Computed values

compound & case & method & remark & result \\
\hline
ordinary Si–Si bond in the vicinity of the Si(001)/Si₄O₅N₂ interface & 1.0 Å into the Si from interface 1, total charge +1, reaction: among the atoms of Si-H-Si, a step that breaks Si-H and Si-H and forms Si-Si and O-H & HISS & one path at one site in one model; a more direct path may be much lower; not checked against measurements & activation barrier in the forward direction 2.21 eV \\
Si₃H₈(a) → SiH₃SiH₂SiH₂(a) + H(a) on Si-terminated t-MoSi₂(112) predosed to a coverage of 12.1 O atoms/nm² & lateral cell area: 1.24 nm² & r2SCAN+rVV10//rev-vdW-DF2 & the same calculation in rev-vdW-DF2 missed its lab check on clean surfaces' barriers; the layer has a lower arrangement that the search missed; the surface itself rearranges; may include a further rebuilding of the surface; any barrier to entering the layer is left out; the saddle is mainly another motion than the bond's breaking & energy of the activated complex relative to the reactant in the gas phase -0.11 eV \\
amorphous WO3 with 4.1 OH per nm² (a model of tungsten's native oxide) & reaction O-H* + MoO2Cl2 → O-MoO2Cl* + HCl at a full inhibitor layer of acetic acid (bound by AcOH + OH* → C2H3O2* + H2O; 3.4 per nm²), 1.46 nm² cell & r2SCAN+rVV10 & an unconfirmed saddle; one patch of a glass that a learned potential made & H–Cl distance between the reacting atoms in the transition state 1.40 angstrom; Mo–O distance between the reacting atoms in the transition state 2.63 angstrom; O–H distance between the reacting atoms in the transition state 1.41 angstrom; Mo–Cl distance between the reacting atoms in the transition state 2.80 angstrom \\
cleavage of the Si–N bond by aqueous F⁻ in the Si(OH)₃-NHCH₃ cluster model of SiCN & 3 extra explicit H2O, [etchant] = 1 M, associative pathway & r2SCAN-D4/SMD//B3LYP-D4 & this method missed its lab check; ωB97M-V's Si-N barriers are far below those from measured etch rates & Gibbs free energy barrier at 25 °C (largest rise from the reactants or any preceding minimum) 35.3 kJ mol⁻¹; log10 of the Eyring rate constant per bond (s⁻¹) at 25 °C and 1 M etchant 6.6 \\
amorphous In-Ga-Zn-O (In:Ga:Zn = 5:1:6) & 36 Zn atoms, non-defective cell, melt-quench realization 1 & r2SCAN & such values missed their lab check; a learned potential made the glass & average absolute nuclear quadrupole coupling constant C_Q of ⁶⁷Zn across all sites 20.4 MHz; average magnitude of C_Q(⁶⁷Zn) for the 23 Zn atoms bonded to 4 O 19.0 MHz; average magnitude of C_Q(⁶⁷Zn) for the 11 Zn atoms bonded to 5 O 17.9 MHz \\
C₂H₂ + O → CHC + OH reaction with all species adsorbed on W(110) & - & RPBE//rev-vdW-DF2 & - & transition-state energy relative to the separately adsorbed reactants 1.97 eV \\
gas-phase reaction Al(acac)(CH3)2 → Al(acac)(CH3) + CH3 & acac: acetylacetonate & a collision-limit estimate on r2SCAN-D4//PBE0-D3(BJ) with Lindemann falloff & not checked against measurements & decadic logarithm of the maximum rate coefficient in s⁻¹ at 300 °C in 100 Pa of N₂ -9.7 \\
elementary step Ti(CH₂)Cl₃* → TiCl₃* + CH₂* on TiN(100) with mixed N/Ti termination & - & optB88-vdW//rev-vdW-DF2 & this method puts whole depositions too far uphill & energy of reaction with all species adsorbed separately 1.58 eV \\
solid phase of Ho(C₅H₅)₃ & molecules joined by long bonds, space group P21/c, 8 formula units per primitive cell & rev-vdW-DF2 & this method missed its lab check on differences between like compounds; this functional's sublimation energies depend on the pseudopotentials & sublimation energy excluding zero-point and thermal contributions 132.9 kJ mol⁻¹; enthalpy of sublimation at 298 K, estimated as the static sublimation energy minus 2RT 128.0 kJ mol⁻¹; ΔE (crystal → unrelaxed gas-phase molecules) 160.0 kJ mol⁻¹; energy of the gas-phase optimised molecule relative to the isolated molecule in its crystal conformation -27.1 kJ mol⁻¹ \\
gaseous RhH(OAc)2⁻ & doublet, anion of: bis(acetato)hydridorhodium & ωB97X-D3(BJ) & - & lowest Hirshfeld spin population on one acetato ligand 0.01; highest Hirshfeld spin population on one acetato ligand 0.04 \\
a-Al₂SiO₅ & reaction Si-O + NH3 → Si-NH2 + H-O of one molecule with one Si-O bond, at a single typical bond 1.61 Å long, where the attacked silicon has 4 Si–O bonds and the leaving oxygen has 1 O–Si and 1 O–Al bonds 150° apart & r2SCAN+rVV10 & barely checked against measurements; a learned potential made the glass; other bonds change too; probably about 0.2 eV too low, to judge by coupled cluster on molecules; the search is unsure in glasses with a metal; the highest of 2 saddles; the attacked bond doesn't fully break; a higher saddle may lie on the way & reaction barrier measured from the free molecule and the empty glass 2.43 eV \\
sapphire (aluminum(III) oxide) & Al-site Ca (Ca_Al) & r2SCAN & - & shortest Ca–O bond length, q = 0 2.07 angstrom; off-centre displacement of the Ca atom at charge 0 0.31 angstrom; shortest Ca–O bond length, q = -1 2.08 angstrom; off-centre displacement of the Ca atom at charge -1 0.26 angstrom \\